{"compound": "Zn₂MgS₃", "space_group": "No. 8", "system": "Cm site ordering", "method": "PBEsol", "calculated band gap [eV]": 2.25}
{"compound": "GaInP₂", "space_group": "No. 115", "method": "HSEsol", "calculated band gap [eV]": 1.77, "measured": "GaInP2 (phase not stated): band gap 1.8 eV"}
{"compound": "pyrophanite (manganese metatitanate)", "method": "PBEsol", "calculated band gap [eV]": 1.12}
{"compound": "AlBNP", "space_group": "No. 187", "method": "HSEsol", "calculated band gap [eV]": 0.41}